{"formula": "FeBi2F8", "sg": "C2/m", "xc": "DFT (r2SCAN)", "unit-cell parameter a [Å]": 9.887, "lattice parameter b [Å]": 7.317, "c lattice constant [Å]": 4.680}
{"formula": "AlGa5PSb5", "sg": "P1, no. 1", "case": "neutral aluminum antisite on the antimony site (site 3 of 5), 24-atom cell, μi = μi(pure element)", "xc": "DFT (r2SCAN)", "defect formation enthalpy ΔHf [eV]": 1.8}